Computed values

gaseous VOCl2⁻, triplet, anion of: dichlorooxovanadium / ωB97X-D3(BJ) / d(V–O) 1.594 Å / distance from the vanadium centre to a ligand chlorine atom 2.310 Å / θ_Cl-V-Cl 118 ° / Cl-V-O bond angle 121 °
gaseous VOBr3⁻, doublet, anion of: tribromooxovanadium / ωB97X-D3(BJ) / d(V–O) 1.554 Å / distance from the vanadium centre to a ligand bromine atom 2.406 Å / Br-V-Br bond angle (min.) 104 ° / largest Br–V–Br bond angle 114 ° / smallest ∠(Br–V–O) 106 ° / max. bond angle Br-V-O 113 °
gaseous V(OMe)4 / PBE0-D3(BJ) / d(V-O), centre to ligand 1.772 Å / IAO net atomic charge on the central vanadium atom 1.50 e / QTAIM charge on the central V 2.15 e
gaseous VOF3⁺, doublet, cation of: trifluorooxovanadium / ωB97X-D3(BJ) / d(V–O) 1.719 Å / distance from the vanadium centre to a ligand fluorine atom 1.650 Å / F-V-F bond angle (min.) 108 ° / largest F–V–F bond angle 114 ° / smallest ∠(F–V–O) 106 ° / max. bond angle F-V-O 109 °
fourth transition state in the aqueous cleavage of the V-O bond of VO(OH)2-OVO(OH)2 (a cluster model of V2O5) by H2O2 (keeping its O-O bond), 3 further explicit waters, etchant at 1 mol/L, a path on which the metal first binds the new group; at this point: H transfer / B3LYP-D4/C-PCM / V–O distance to the leaving group 1.889 Å / magnitude of the imaginary wavenumber 642 cm^-1
gaseous VO⁻, triplet, anion of: vanadium monoxide / ωB97X-D3(BJ) / d(V–O) 1.595 Å
second saddle point on the path by which F⁻ cleaves the V–O bond of the V2O5 model compound VO(OH)2-OVO(OH)2 in water, 3 further explicit waters, etchant at 1 mol/L, a path on which the metal first binds the new group; at this point: 2 H transfers / B3LYP-D4/C-PCM / V–O distance to the leaving group 1.855 Å / magnitude of the imaginary wavenumber 368 cm^-1
gaseous VO(NH2)3 / PBE0-D3(BJ) / d(V-O), centre to ligand 1.558 Å / d(V-N), centre to ligand 1.839 Å / IAO net atomic charge on the central vanadium atom 1.40 e / QTAIM charge on the central V 2.16 e
aqueous VO(OH)2-OVO(OH)2, before any attack on the bond shown by the dash / B3LYP-D4/C-PCM / V–O distance to the leaving group 1.778 Å
the second intermediate in the aqueous cleavage of the V-O bond of VO(OH)2-OVO(OH)2 (a cluster model of V2O5) by H2O2 (keeping its O-O bond), 3 further explicit waters, etchant at 1 mol/L, a path on which the metal first binds the new group; at this point: with the bond whole and a new group other than water on the metal / B3LYP-D4/C-PCM / V–O distance to the leaving group 1.829 Å
gaseous V(OiPr)2, name: diisopropoxovanadium / ωB97X-D3(BJ) / distance from the vanadium centre to a ligand oxygen atom 1.781 Å / θ_O-V-O 175 °
intermediate 2 of the aqueous VO(OH)2-OVO(OH)2 + H3PO4 reaction (V-O bond breaking, cluster model of V2O5), 3 further explicit waters, etchant at 1 mol/L, a path on which the metal first binds the new group; at this point: with the bond whole and a new group other than water on the metal / B3LYP-D4/C-PCM / V–O distance to the leaving group 2.027 Å